First-principles data

ωB97M-V/SMD//B3LYP-D4 gives the aqueous cleavage of the Si-Ge bond of SiH-Ge at a corner of a ten-atom cage cut from silicon and capped with H, as on a (111) face, with Si elsewhere (a cluster model of SiGe) by OH⁻ (3 extra explicit H2O, [etchant] = 1 M, direct route, no adduct) (remark: this method missed its lab check; the change with temperature is unreliable; ωB97M-V's barriers for Ge and SiGe are far above those from measured etch rates) a Δ‡G at 80 °C (greatest increase from the reactants or any preceding local minimum) of 62.9 kJ/mol and a log10 of the pseudo-first-order Eyring rate constant per bond in s⁻¹ at 80 °C and 1 mol/L etchant of 3.6. ωB97M-V/SMD//B3LYP-D4 gives the aqueous cleavage of the Si-C bond of SiF-CH2 at a corner of the cage Si4(CH2)6, whose other corners bear H (a cluster model of SiC) by acid hydrolysis with H3O⁺ (3 extra explicit H2O, [etchant] = 1 M, direct route, no adduct) (remark: this method missed its lab check; the change with temperature is unreliable; probably too high, as the hydronium must stay beside the bond) a Δ‡G at 80 °C (greatest increase from the reactants or any preceding local minimum) of 187.2 kJ/mol, a log10 of the pseudo-first-order Eyring rate constant per bond in s⁻¹ at 80 °C and 1 mol/L etchant of -14.8, a Δ‡G at 160 °C (greatest increase from the reactants or any preceding local minimum) of 198.9 kJ/mol and a log10 of the pseudo-first-order Eyring rate constant per bond in s⁻¹ at 160 °C and 1 mol/L etchant of -11.0. ωB97M-V/SMD//B3LYP-D4 gives the aqueous cleavage of the Si-Si bond of Si(OH)3-SiH2BH3⁻ (a cluster model of boron-doped silicon) by F⁻ (3 additional explicit water molecules, 1 M etchant, associative mechanism) (remark: this method missed its lab check; the change with temperature is unreliable; continuum solvation is poor at so high a charge) a Δ‡G at 80 °C (greatest increase from the reactants or any preceding local minimum) of 126.3 kJ/mol and a log10 of the pseudo-first-order Eyring rate constant per bond in s⁻¹ at 80 °C and 1 mol/L etchant of -5.8. ωB97M-V/SMD//B3LYP-D4 predicts that the reaction in which H2O2 in water oxidizes the germanium–silicon bond of the SiGe model cluster GeH(GeH3)2-SiH3 (microsolvated by 3 additional H2O, c(etchant) = 1 mol/L, oxidation in multiple steps) (remark: this method missed its lab check; the change with temperature is unreliable; ωB97M-V's barriers for Ge and SiGe are far above those from measured etch rates) has a Δ‡G at 80 °C (greatest increase from the reactants or any preceding local minimum) of 143.0 kJ/mol and a log10 of the pseudo-first-order Eyring rate constant per bond in s⁻¹ at 80 °C and 1 mol/L etchant of -8.3. ωB97M-V/SMD//B3LYP-D4 predicts that the aqueous cleavage of the Si-O bond of Si(CH3)3-OSi(OH)3 (a cluster model of a silylated oxide or low-k film) by H3PO4 with H3O⁺ (explicit solvation by 3 extra waters, 1 molar etchant in preassociated form, direct channel, not via an adduct) (remark: this method missed its lab check; the change with temperature is unreliable) has a Δ‡G at 80 °C (greatest increase from the reactants or any preceding local minimum) of 103.3 kJ/mol, a lg(k/s⁻¹) per bond from Eyring theory at 80 °C and c(preassociated etchant) = 1 mol/L of -2.4, a Δ‡G at 160 °C (greatest increase from the reactants or any preceding local minimum) of 119.0 kJ/mol and a lg(k/s⁻¹) per bond from Eyring theory at 160 °C and c(preassociated etchant) = 1 mol/L of -1.4. ωB97M-V/SMD//B3LYP-D4 gives the aqueous cleavage of the Si-H bond of SiH(SiH3)2-H (a cluster model of silicon) by HF2⁻ (no further explicit waters, etchant at 1 mol/L, associative path) (remark: this method missed its lab check; the change with temperature is unreliable; with so few waters the separated reactants lie too high, so the etchant seems too reactive) a Δ‡G at 80 °C (greatest increase from the reactants or any preceding local minimum) of 81.2 kJ/mol and a log10 of the pseudo-first-order Eyring rate constant per bond in s⁻¹ at 80 °C and 1 mol/L etchant of 0.9. ωB97M-V/SMD//B3LYP-D4 gives HF-mediated Si–O bond scission in the SiO2 model cluster Si(OSiH3)F2-OSiH3 in water (1 further explicit water, etchant at 1 mol/L, associative path) (remark: this method missed its lab check; the change with temperature is unreliable) a Δ‡G at 80 °C (greatest increase from the reactants or any preceding local minimum) of 59.0 kJ/mol and a log10 of the pseudo-first-order Eyring rate constant per bond in s⁻¹ at 80 °C and 1 mol/L etchant of 4.1. ωB97M-V/SMD//B3LYP-D4 predicts that the aqueous cleavage of the Si-O bond of Si(OH)2-O in the ring Si(OH)2O(Si(OH)2O)3 (a cluster model of SiO2) by HF2⁻ (3 additional explicit water molecules, 1 M etchant, associative mechanism) (remark: this method missed its lab check; the change with temperature is unreliable) has a Δ‡G at 80 °C (greatest increase from the reactants or any preceding local minimum) of 46.9 kJ/mol and a log10 of the pseudo-first-order Eyring rate constant per bond in s⁻¹ at 80 °C and 1 mol/L etchant of 5.9. ωB97M-V/SMD//B3LYP-D4 gives the Si-N cleavage reaction in the SiN_x wet etch by aqueous H2SO4 (model cluster SiF3-N(SiH3)2) (reactants plus 3 explicit H2O, preformed etchant complex conc. 1 M, associative mechanism) (remark: this method missed its lab check; the change with temperature is unreliable; ωB97M-V's Si-N barriers are far below those from measured etch rates) a Δ‡G at 80 °C (greatest increase from the reactants or any preceding local minimum) of 62.9 kJ/mol, a lg(k/s⁻¹) per bond from Eyring theory at 80 °C and c(preassociated etchant) = 1 mol/L of 3.6, a Δ‡G at 160 °C (greatest increase from the reactants or any preceding local minimum) of 79.6 kJ/mol and a lg(k/s⁻¹) per bond from Eyring theory at 160 °C and c(preassociated etchant) = 1 mol/L of 3.4. ωB97M-V/SMD//B3LYP-D4 predicts that OH⁻-mediated Ge–O cleavage of GeF3-OSiH3, a cluster model of oxidized SiGe, in aqueous solution (3 additional explicit water molecules, 1 M etchant, associative mechanism) (remark: this method missed its lab check; the change with temperature is unreliable; rough, as its top isn't a saddle) has a Δ‡G at 80 °C (greatest increase from the reactants or any preceding local minimum) of 48.4 kJ/mol and a log10 of the pseudo-first-order Eyring rate constant per bond in s⁻¹ at 80 °C and 1 mol/L etchant of 5.7. ωB97M-V/SMD//B3LYP-D4 predicts that the aqueous cleavage of the Si-O bond of Si(OH)2-O in the ring Si(OH)2O(SiH2O)2 (a cluster model of strained SiO2) by water (microsolvated by 3 additional waters, in pure water, associative channel) (remark: this method missed its lab check; the change with temperature is unreliable) has a Δ‡G at 80 °C (greatest increase from the reactants or any preceding local minimum) of 92.6 kJ/mol, a lg(k/s⁻¹) per bond from Eyring theory in pure H2O at 80 °C of -0.8, a Δ‡G at 160 °C (greatest increase from the reactants or any preceding local minimum) of 107.6 kJ/mol and a lg(k/s⁻¹) per bond from Eyring theory in pure H2O at 160 °C of 0.0. ωB97M-V/SMD//B3LYP-D4 gives the splitting of the Si–N linkage of Si(OSiH3)3-NHSiH3 (a molecular model of silicon oxynitride) by the HF2⁻ anion in aqueous media (3 additional explicit water molecules, 1 M etchant, associative mechanism) (remark: this method missed its lab check; the change with temperature is unreliable; ωB97M-V's Si-N barriers are far below those from measured etch rates) a Δ‡G at 80 °C (greatest increase from the reactants or any preceding local minimum) of 57.1 kJ/mol and a log10 of the pseudo-first-order Eyring rate constant per bond in s⁻¹ at 80 °C and 1 mol/L etchant of 4.4. ωB97M-V/SMD//B3LYP-D4 predicts that the aqueous oxidation of the Si-H bond of Si(OH)-H on an edge of a ten-atom cage cut from silicon and capped with H, as on a (100) face (a cluster model of silicon) by H2O2 (3 further explicit waters, etchant at 1 mol/L, multistep oxidation) (remark: this method missed its lab check; the change with temperature is unreliable) has a Δ‡G at 80 °C (greatest increase from the reactants or any preceding local minimum) of 133.3 kJ/mol and a log10 of the pseudo-first-order Eyring rate constant per bond in s⁻¹ at 80 °C and 1 mol/L etchant of -6.8. ωB97M-V/SMD//B3LYP-D4 gives the oxidation of the Si-Ge bond in the SiGe cluster model SiH2(OH)-GeH3 by aqueous peracetic acid (microsolvated by 3 additional H2O, c(etchant) = 1 mol/L, oxidation in multiple steps) (remark: this method missed its lab check; the change with temperature is unreliable; ωB97M-V's barriers for Ge and SiGe are far above those from measured etch rates) a Δ‡G at 80 °C (greatest increase from the reactants or any preceding local minimum) of 90.6 kJ/mol and a log10 of the pseudo-first-order Eyring rate constant per bond in s⁻¹ at 80 °C and 1 mol/L etchant of -0.5. ωB97M-V/SMD//B3LYP-D4 gives OH⁻-mediated Si–N bond scission in the SiCN model cluster Si(CH3)2(NH2)-NHSiH3 in water (3 additional explicit water molecules, 1 M etchant, associative mechanism) (remark: this method missed its lab check; the change with temperature is unreliable; ωB97M-V's Si-N barriers are far below those from measured etch rates) a Δ‡G at 80 °C (greatest increase from the reactants or any preceding local minimum) of 97.6 kJ/mol and a log10 of the pseudo-first-order Eyring rate constant per bond in s⁻¹ at 80 °C and 1 mol/L etchant of -1.6. ωB97M-V/SMD//B3LYP-D4 gives the rupture of the Ge–H bond in GeH(GeH3)2-H (a cluster representing germanium) on reaction with HF2⁻ in aqueous medium (1 further explicit water, etchant at 1 mol/L, direct path with no adduct) (remark: this method missed its lab check; the change with temperature is unreliable; with so few waters the separated reactants lie too high, so the etchant seems too reactive; ωB97M-V's barriers for Ge and SiGe are far above those from measured etch rates) a Δ‡G at 80 °C (greatest increase from the reactants or any preceding local minimum) of 143.4 kJ/mol and a log10 of the pseudo-first-order Eyring rate constant per bond in s⁻¹ at 80 °C and 1 mol/L etchant of -8.3. ωB97M-V/SMD//B3LYP-D4 gives the aqueous cleavage of the Si-O bond of Si(OH)2F-OSiH3 (a cluster model of SiO2) by acid hydrolysis with H3O⁺ (1 further explicit water, etchant at 1 mol/L, associative path) (remark: this method missed its lab check; the change with temperature is unreliable; a structure keeps a stray imaginary mode; with so few waters the separated reactants lie too high, so the etchant seems too reactive) a Δ‡G at 80 °C (greatest increase from the reactants or any preceding local minimum) of 90.1 kJ/mol, a log10 of the pseudo-first-order Eyring rate constant per bond in s⁻¹ at 80 °C and 1 mol/L etchant of -0.5, a Δ‡G at 160 °C (greatest increase from the reactants or any preceding local minimum) of 102.7 kJ/mol and a log10 of the pseudo-first-order Eyring rate constant per bond in s⁻¹ at 160 °C and 1 mol/L etchant of 0.6. ωB97M-V/SMD//B3LYP-D4 predicts that the acid-hydrolytic rupture of the Si–N linkage of SiF3-N(SiH3)2 (a molecular model of silicon nitride) by H3O⁺ in aqueous media (3 additional explicit water molecules, 1 M etchant, associative mechanism) (remark: this method missed its lab check; the change with temperature is unreliable; ωB97M-V's Si-N barriers are far below those from measured etch rates) has a Δ‡G at 80 °C (greatest increase from the reactants or any preceding local minimum) of 83.7 kJ/mol, a log10 of the pseudo-first-order Eyring rate constant per bond in s⁻¹ at 80 °C and 1 mol/L etchant of 0.5, a Δ‡G at 160 °C (greatest increase from the reactants or any preceding local minimum) of 102.5 kJ/mol and a log10 of the pseudo-first-order Eyring rate constant per bond in s⁻¹ at 160 °C and 1 mol/L etchant of 0.6. ωB97M-V/SMD//B3LYP-D4 predicts that the aqueous SiHF2-H + OH⁻ reaction (Si-H bond broken) (3 additional explicit water molecules, 1 M etchant, associative mechanism) (remark: this method missed its lab check; the change with temperature is unreliable; another path, with a much lower barrier, may be taken instead) has a Δ‡G at 80 °C (greatest increase from the reactants or any preceding local minimum) of 80.0 kJ/mol and a log10 of the pseudo-first-order Eyring rate constant per bond in s⁻¹ at 80 °C and 1 mol/L etchant of 1.0. ωB97M-V/SMD//B3LYP-D4 gives HF2⁻-mediated Si–N bond scission in the SiCN model cluster Si(NH2)3-N(CH3)SiH3 in water (3 additional explicit water molecules, 1 M etchant, associative mechanism) (remark: this method missed its lab check; the change with temperature is unreliable; probably overstates the barrier, as another protonated group would leave first; ωB97M-V's Si-N barriers are far below those from measured etch rates) a Δ‡G at 80 °C (greatest increase from the reactants or any preceding local minimum) of 63.0 kJ/mol and a log10 of the pseudo-first-order Eyring rate constant per bond in s⁻¹ at 80 °C and 1 mol/L etchant of 3.6. ωB97M-V/SMD//B3LYP-D4 predicts that Si–N bond cleavage by aqueous HF2⁻ in the silicon nitride cluster model SiH(OH)2-NHSiH3 (3 additional explicit water molecules, 1 M etchant, associative mechanism) (remark: this method missed its lab check; the change with temperature is unreliable; ωB97M-V's Si-N barriers are far below those from measured etch rates) has a Δ‡G at 80 °C (greatest increase from the reactants or any preceding local minimum) of 68.3 kJ/mol and a log10 of the pseudo-first-order Eyring rate constant per bond in s⁻¹ at 80 °C and 1 mol/L etchant of 2.8. ωB97M-V/SMD//B3LYP-D4 gives Si–O bond cleavage in Si(OSiH3)3-OSiH3 (a cluster model of SiO2) by F⁻ in aqueous solution (3 additional explicit water molecules, 1 M etchant, associative mechanism) (remark: this method missed its lab check; the change with temperature is unreliable) a Δ‡G at 80 °C (greatest increase from the reactants or any preceding local minimum) of 92.1 kJ/mol and a log10 of the pseudo-first-order Eyring rate constant per bond in s⁻¹ at 80 °C and 1 mol/L etchant of -0.8. ωB97M-V/SMD//B3LYP-D4 predicts that Si–N bond cleavage by aqueous H2F3⁻ in the silicon nitride cluster model SiF3-N(SiH3)2 (3 additional explicit water molecules, 1 M etchant, associative mechanism) (remark: this method missed its lab check; the change with temperature is unreliable; ωB97M-V's Si-N barriers are far below those from measured etch rates) has a Δ‡G at 80 °C (greatest increase from the reactants or any preceding local minimum) of 36.8 kJ/mol and a log10 of the pseudo-first-order Eyring rate constant per bond in s⁻¹ at 80 °C and 1 mol/L etchant of 7.4. ωB97M-V/SMD//B3LYP-D4 predicts that the aqueous oxidation of the Ge-H bond of Ge(SiH3)F2-H (a cluster model of SiGe) by peracetic acid (3 further explicit waters, etchant at 1 mol/L, multistep oxidation) (remark: this method missed its lab check; the change with temperature is unreliable; probably too high, as this functional overestimates saddles with a long O-O bond; ωB97M-V's barriers for Ge and SiGe are far above those from measured etch rates) has a Δ‡G at 80 °C (greatest increase from the reactants or any preceding local minimum) of 141.6 kJ/mol and a log10 of the pseudo-first-order Eyring rate constant per bond in s⁻¹ at 80 °C and 1 mol/L etchant of -8.1.